We ran r2SCAN meta-GGA on Ge on S's site in zinc-blende CdS [F-43m] (remark: this charge state isn't settled) and found that its Bader charge of the Ge atom in charge state +1 is 0.07 e. We ran r2SCAN+rVV10 on Ge incorporated on the Mo sublattice (Ge_Mo) in 2H-MoS2 (remark: this charge state isn't settled) and found that its Bader charge of the Ge atom in charge state 0 is 1.27 e. When Ge incorporated on the Se sublattice (Ge_Se) in 2H-MoSe2 is calculated with r2SCAN+rVV10 (remark: this charge state isn't settled), the Bader charge of the Ge atom in charge state 0 is -0.01 e. When a substitutional Ge dopant (Ge_Te) in trigonal Te [P3_121] is calculated with r2SCAN+rVV10, the Bader charge of the Ge atom in charge state -2 is 0.26 e. We ran r2SCAN+rVV10 on Ge incorporated on the Sb sublattice (Ge_Sb) in zinc-blende GaSb [F-43m] and found that its Bader charge of the Ge atom in charge state -1 is -0.36 e. We ran r2SCAN+rVV10 on Ge on S's site in 1T-HfS2 [P-3m1] and found that its Bader charge of the Ge atom in charge state +4 is 0.97 e, its Bader charge of the Ge atom in charge state 0 is -0.55 e, its Bader charge of the Ge atom in charge state -1 is -0.79 e and its Bader charge of the Ge atom in charge state -2 is -1.03 e. When Ge on As's site in In3AlAs4 [P-43m] (an ordered alloy) is calculated with r2SCAN+rVV10, the Bader charge of the Ge atom in charge state 0 is -0.87 e and the Bader charge of the Ge atom in charge state -1 is -0.98 e.